Calculated properties

Q: What does LDA (VWN) give for TaVNi6 (Cmmm) (+3% uniaxial strain along [100], other dimensions held)?
A: The average DOS within approximately ±0.2 eV of the Fermi level is 0.573 states/eV per atom.